We ran transition-state theory on ωB97M-V//r2SCAN+rVV10 on the reaction O-H* + Ti(NMe2)4 → O-Ti(NMe2)3* + HNMe2 (Ti(NMe2)4 = tetrakis(dimethylamido)titanium) on a-TiO₂ (4.1 OH/nm²) (1.46 nm² slab cell, gas phase at 10 Pa) (remark: r2SCAN+rVV10 missed its lab check on sticking probabilities; an upper limit; no saddle was found; one patch of a glass that a learned potential made) and found that its base-10 logarithm of the reactive sticking coefficient, 250 °C is 0.0.